Simulation summary

compound & symmetry & functional & result & experimental value \\
\hline
β-Ga2Se3 & Cc & HSE06 hybrid DFT & calculated minimum direct energy gap 2.10 eV; calculated SOC-corrected band gap 2.03 eV; volumetric mass density 4.90 g/cm^3; energy above the lowest-energy combination of other phases -16 meV atom⁻¹ & band gap = 1.98 eV (β, 300 K, electrical), band gap = 1.96 eV (β, 300 K, indirect, electroabsorption) \\
Ba5As3O & I4/mcm & HSE06 hybrid DFT & calculated minimum direct energy gap 0.84 eV & - \\
BaCaGeO$_{4}$ & Pnma & HSE06 hybrid DFT & calculated minimum direct energy gap 5.54 eV & - \\
SnHPO$_{3}$ & P$\bar{3}$ & HSE06 hybrid DFT & calculated minimum direct energy gap 4.85 eV; calculated SOC-corrected band gap 3.74 eV & - \\
InGa$_{5}$O$_{3}$N$_{4}$ & P6$_{3}$/mmc & HSE06 hybrid DFT & calculated minimum direct energy gap 2.21 eV; volumetric mass density 6.31 g/cm^3 & - \\
TlSrCl$_{3}$ & Pnma & r²SCAN+rVV10 & calculated minimum direct energy gap 4.65 eV & - \\
Ca$_{2}$SnSe$_{3}$ & C2/c & r2SCAN meta-GGA & calculated minimum direct energy gap 1.85 eV & - \\
Rb$_{2}$Ba$_{5}$F$_{12}$ & R$\bar{3}$m & HSE06 hybrid DFT & calculated minimum direct energy gap 7.28 eV & - \\
PbSn$_{3}$Te$_{4}$ & Pm$\bar{3}$m & HSE06 hybrid DFT & calculated minimum direct energy gap 0.24 eV & - \\
Cs$_{2}$AgVSe$_{4}$ & Fddd & HSE06 hybrid DFT & calculated minimum direct energy gap 2.23 eV; calculated SOC-corrected band gap 1.99 eV & - \\
BaCu$_{2}$TiS$_{4}$ & Pbcm & HSE06 hybrid DFT & calculated minimum direct energy gap 2.41 eV; calculated SOC-corrected band gap 2.40 eV & - \\
NaGaGe2Se6 & Cc & HSE06 hybrid DFT & calculated minimum direct energy gap 2.34 eV; calculated SOC-corrected band gap 2.28 eV & - \\
AgAuSc$_{2}$O$_{4}$ & R$\bar{3}$m & r2SCAN meta-GGA & calculated minimum direct energy gap 2.29 eV & - \\
BaSrZrO$_{4}$ & Pnma & HSE06 hybrid DFT & calculated minimum direct energy gap 4.88 eV; volumetric mass density 5.61 g/cm^3 & - \\
SnNb2O7 & C2/c & HSE06 hybrid DFT & calculated minimum direct energy gap 4.56 eV & - \\
Na$_{2}$FeAlO$_{4}$ & Pc & r²SCAN+U & calculated minimum direct energy gap 3.68 eV & - \\
Ge$_{15}$Se$_{2}$ & P$\bar{3}$m1 & HSE06 hybrid DFT & calculated minimum direct energy gap 0.78 eV & - \\
Cu$_{4}$SiTe$_{4}$ & Pnma & HSE06 hybrid DFT & calculated minimum direct energy gap 0.92 eV & - \\
Zn$_{3}$BeS$_{4}$ & I$\bar{4}$2m & HSE06 hybrid DFT & calculated minimum direct energy gap 4.06 eV & - \\
B$_{3}$C$_{3}$N$_{2}$ & P$\bar{6}$m2 & HSE06 hybrid DFT & calculated minimum direct energy gap 2.18 eV & - \\
NaCaZrTaO6 & P21 & HSE06 hybrid DFT & calculated minimum direct energy gap 5.31 eV & - \\
CuMn$_{2}$AlO$_{6}$ & P$\bar{1}$ & r²SCAN+U & calculated minimum direct energy gap 1.37 eV & - \\
Li$_{3}$GeBO$_{5}$ & Pna2$_{1}$ & HSE06 hybrid DFT & calculated minimum direct energy gap 6.72 eV; calculated SOC-corrected band gap 6.70 eV & - \\
Bi$_{2}$S$_{3}$ & R$\bar{3}$m & HSE06 hybrid DFT & calculated minimum direct energy gap 1.14 eV; calculated SOC-corrected band gap 0.44 eV & Bi2S3 (Pnma): smallest direct gap = 1.7 eV (electrodeposited film), band gap = 1.33 eV \\